Calculated properties

zinc-blende GaAs, Na in an interstitial position (Na_i), charge +1, no free-carrier scattering | r2SCAN + T-matrix and Boltzmann transport (remark: this method missed its lab check on dopants that give free carriers; the defect's scattering is probably a little low) | lattice thermal conductivity at 300 K (1e17 defects/cm³): 42.5 W/(m K) | lattice thermal conductivity at 300 K (1e18 defects/cm³): 42.4 W/(m K) | lattice thermal conductivity at 300 K (1e19 defects/cm³): 40.7 W/(m K) | lattice thermal conductivity at 300 K (1e20 defects/cm³): 31.9 W/(m K) | lattice thermal conductivity at 300 K (1e21 defects/cm³): 17.2 W/(m K)
alpha-Ga2O3 [R-3c, no. 167], H substituting for O (H_O), charge +1, no free-carrier scattering, averaged over directions | r2SCAN + T-matrix and Boltzmann transport (remark: this method missed its lab check on dopants that give free carriers; the defect's scattering is probably a little low) | lattice thermal conductivity at 300 K (1e17 defects/cm³): 16.3 W/(m K) | lattice thermal conductivity at 300 K (1e18 defects/cm³): 16.3 W/(m K) | lattice thermal conductivity at 300 K (1e19 defects/cm³): 16.2 W/(m K) | lattice thermal conductivity at 300 K (1e20 defects/cm³): 15.3 W/(m K) | lattice thermal conductivity at 300 K (1e21 defects/cm³): 11.0 W/(m K)
4H-SiC [P63mc], Na on C's site, 4H polytype, hexagonal (h) C site, charge +3, Na relaxed off the site, like an interstitial beside a vacancy, no free-carrier scattering, 1e20 defects/cm³, averaged over directions | r2SCAN + T-matrix and Boltzmann transport (remark: this method missed its lab check on dopants that give free carriers; the defect's scattering is probably a little low) | lattice thermal conductivity at 300 K (with only the defect's force-constant change): 140 W/(m K)
β-Si3N4, Sb substituting for Si (Sb_Si), charge +1, no free-carrier scattering, 1e20 defects/cm³, averaged over directions | r2SCAN + T-matrix and Boltzmann transport (remark: this method missed its lab check on dopants that give free carriers; may not be converged in the phonon mesh; this method makes the pure crystal's conductivity far too high) | lattice thermal conductivity at 300 K (with only the defect's mass change): 84.5 W/(m K)